Within optB86b-vdW, Va_Ir⁰ (site 4 of 4) in V₂Ir₉Cu in P4/mmm, tetragonal (48-atom cell, chemical potentials of the pure elements) (remark: doubtful: it includes the strain energy of another functional's geometry) is found to have a formation energy of 2.2 eV.

Within DFT (PBEsol), the (11-20) surface of Sc4Zn3Al in R-3m (9.4 Å film) is found to have a work function of 3.9 eV.

Within HSE12, Sc₄ZrNi₂Bi in Fmmm, orthorhombic is found to have a density of states within about 0.4 eV of the Fermi level of 0.480 states/eV per atom.

Within DFT (r2SCAN), Br_Te in PbTe₂ in I4/mcm, tetragonal (1 in every 16 substituted) is found to have a density of states within about 0.4 eV of the Fermi level of 0.206 states/eV per atom.

Within DFT-LDA, MgCuAs in P6₃mc, hexagonal (remark: doubtful: it includes the strain energy of another functional's geometry) is found to have a formation energy of -0.3 eV per atom.

SiBi₃O₇ in C222₁, orthorhombic was studied in DFT (r2SCAN), where its density equals 8.773 g/cm³, its mean distance to the nearest neighbour equals 2.022 Å, its lattice constant a equals 7.622 Å, its lattice constant b equals 10.38 Å, its lattice constant c equals 7.338 Å and its mean distance from Si to its 6 nearest neighbours equals 1.846 Å.

Within r2SCAN+rVV10, v_Sr⁰ in K₂SrCr₂O₈ in R3̄m, rhombohedral (52-atom cell, chemical potentials of the pure elements) (remark: doubtful: the cell's symmetry or starting geometry may have kept it from a lower structure) is found to have a formation energy of 12.1 eV.

Within r2SCAN+SOC, a Ti₃TaIn₂C₂(112̄0) slab in P3m1, trigonal (7.8 Å slab) is found to have a density of states within about 0.2 eV of the Fermi level of 0.633 states/eV per atom.

Within RS-DDH, Nb_Zr (next to 4 S and 2 Se) in ZrSSe in Pm, monoclinic (1 in every 8 substituted) is found to have a theoretical gap between filled and empty levels of 0.000 eV.

Within r2SCAN+SOC, Ta₈NiB₆ in Amm2, orthorhombic (pair arrangement: intermediate) (remark: doubtful: it includes the strain energy of another functional's geometry) is found to have an interaction energy of the pair (negative for attraction) of -0.708 eV.

RhCo₂Ni₃Al₆ in Amm2, orthorhombic was studied in PBEsol+DMFT, where its largest lasting moment of a d shell in the paramagnet equals 0.208 μB and its largest instantaneous moment of a d shell equals 1.335 μB.

a CoNi(001) slab in C2/m, monoclinic (3.8 Å slab) was studied in PBEsol+DMFT, where its largest lasting moment of a d shell in the paramagnet equals 1.322 μB, its largest instantaneous moment of a d shell equals 1.766 μB and its mass enhancement of the quasiparticles equals 3.600.

a double perovskite Ca₂FeMoO₆(010) slab (5.5 Å slab) was studied in DFT (PBEsol), where its mean distance to the nearest neighbour equals 1.918 Å, its distance between the film's outermost nuclei equals 4.946 Å and its shortest distance between two atoms equals 1.793 Å.

NaNi₂In₂ in P1̄, triclinic was studied in DFT (r2SCAN), where its bulk modulus equals 59 GPa.

NaHfZr₂O₆ in Cm, monoclinic was studied in DFT (r2SCAN), where its formation energy equals -3.3 eV per atom.

a Co₄PtNi₈(100) slab in C2/m, monoclinic (3.9 Å slab) was studied in SevenNet-0 (machine-learned potential), where its surface energy equals 2.5 J/m².